DFT results

r2SCAN predicts that LiAg3Ir2O6 [C2/m] has a number of electrons in occupied 4d states per Ag atom of 9.7, a barycentre of the filled part of the Ag 4d band referenced to the Fermi energy of -4.04 eV, a number of electrons in occupied 5d states per Ir atom of 6.7, a barycentre of the filled part of the Ir 5d band referenced to the Fermi energy of -3.49 eV, a number of electrons in occupied 2p states per O atom of 4.9 and a barycentre of the filled part of the O 2p band referenced to the Fermi energy of -4.96 eV.

r2SCAN predicts that NaAuC2 [P4/mmm] has a number of electrons in occupied 5d states per Au atom of 9.5, a band center ε_5d − E_VBM of occupied Au states of -2.79 eV, a number of electrons in occupied 2p states per C atom of 3.3 and a band center ε_2p − E_VBM of occupied C states of -3.21 eV.